First-principles data

## LaSe2 [Pma2]
r2SCAN+rVV10 shifted to the HSE06 gap results
RI (long-wavelength limit): 3.51
high-frequency dielectric constant: 12.3
n at 589 nm: 3.43
long-wavelength refractive-index anisotropy: 1.226
birefringence Δn at 589 nm: 0.788
direct absorption onset at α = 1 μm⁻¹: 1.55 eV